compound  system  functional  remark  result
reaction MoH2Cp2* → MoH2(Cp)* + (Cp)* on Mo(110) precovered with 11.4 H per nm²  periodic surface cell of 1.75 square nanometres  RPBE//rev-vdW-DF2  an adsorbed state may be short-lived; the top lies below the separated reactants or products  activation barrier from the adsorbed reactant -0.01 eV
H-transfer step from adsorbed CH$_3$C(CH)C(CH$_2$)CH$_3$ to the Ru(10$\bar{1}$1) surface, CH$_3$C(CH)C(CH$_2$)CH$_3$* → CH$_3$C(CH)C(CH)CH$_3$* + H*  -  optB88-vdW//rev-vdW-DF2  the same calculation in rev-vdW-DF2 missed its lab check  activation barrier from the adsorbed reactant 0.33 eV
reaction cyclo[C(CH2CH3)(SiH2)CHCHCHCH]* → cyclo[C(CH2CH3)(SiH)CHCHCHCH]* + H* on Ni/Si-terminated NiSi(010) (axes b < a < c)  -  r2SCAN+rVV10//rev-vdW-DF2  the same calculation in rev-vdW-DF2 missed its lab check  activation barrier from the adsorbed reactant 0.27 eV
SiClOH* dissociation to OH* + SiCl* over the Ru/Si-terminated CsCl-type RuSi(110) slab  -  RPBE//rev-vdW-DF2  -  activation barrier from the adsorbed reactant 1.24 eV
*CH$_3$NCH → *CH$_3$N + *CH on the Si-terminated (111) facet of C54-TiSi$_2$  -  rev-vdW-DF2  this method missed its lab check; the surface itself rearranges  activation barrier from the adsorbed reactant 0.90 eV
Ir(CH$_2$CHCH$_2$)(CO)$_2$* → Ir(CO)$_2$* + CH$_2$CHCH$_2$* on Ir(211)  -  rev-vdW-DF2  this method missed its lab check  activation barrier from the adsorbed reactant 0.35 eV
surface reaction CH$_3$(a) → CH$_2$(a) + H(a) on Rh(111) with CH$_3$ preadsorbed at 7.9 nm⁻²  periodic surface cell of 1.01 square nanometres  r2SCAN+rVV10//rev-vdW-DF2  the same calculation in rev-vdW-DF2 missed its lab check on clean surfaces' barriers; the layer rearranges into a higher form than its reference, and a lower one may exist; the search may have missed a lower arrangement of the layer; the slab's lower magnetic state isn't used  activation barrier from the adsorbed reactant 0.43 eV; reverse activation barrier from the separately adsorbed products 0.30 eV; energy of the transition state less that on the clean surface, both relative to the gas 1.09 eV
dissociation of adsorbed SiCl₂CH₃ into SiClCH₃* and Cl* on Si-terminated NbSi₂(10-12)  -  r2SCAN+rVV10//rev-vdW-DF2  the same calculation in rev-vdW-DF2 missed its lab check  activation barrier from the adsorbed reactant 0.30 eV